Simulation summary

formula & symmetry & method & cell length a [Å] & length of lattice vector c [Å] & theoretical density [g/cm³] & average nearest-neighbour interatomic distance [Å] & smallest first-neighbour distance of selenium [Å] & maximum first-shell bond length around selenium [Å] \\
\hline
GaTlSSe & No. 187 & PBE+D3(BJ) & 3.888 & 15.88 & 6.155 & 2.535 & 2.509 & 2.509 \\